crystal, system, method, remark, result
"a-InGaZnO4 (low density, 5.53 g/cc)", O atom (of those within 4 Å) whose 1s level changes most at an O vacancy (charge 0), r²SCAN with half a core hole, such values missed their lab check; a learned potential made the glass; some sites may ionize in a larger cell; some sites include a lasting rearrangement of the glass, "⟨ΔE_centroid⟩ (O K-edge XAS, same atom with defect minus without, mean over 16 sites) -0.02 eV; O K-edge absorption centroid shift relative to the same atom without the defect, minimum over 16 sites -0.44 eV; defect-induced shift of the O K-edge XAS centroid for the same atom (highest of 16 sites) 0.30 eV; O K-edge XAS centroid shift std. dev. (1σ, 16 sites) 0.18 eV; change in centroid energy of an atom's O K-edge absorption on introducing the defect, averaged over the 3 sites with a first coordination shell of 2 Ga and 1 Zn 0.04 eV; shift of the centroid of the O K-edge absorption (relative to the same atom without the defect, mean over the 5 sites where it's bonded to 1 In, 1 Ga and 1 Zn) -0.11 eV"
amorphous SiO2 with 2.1 OSiMe3 and 2.1 OH per nm², surface Si atom (bonded to 4 O; 3.9 Å below the surface's top heavy atom), HSE06 ΔSCF on r²SCAN+rVV10 geometries, "its lab check passed, but had no case like this; one small patch, and a learned potential made the glass; the surface is metastable, as it has a lower form", vacuum-referenced Si 2p3/2 core-level binding energy calibrated against one experimental peak 107.66 eV; ΔEB(Si 2p3/2) relative to the substrate line -0.77 eV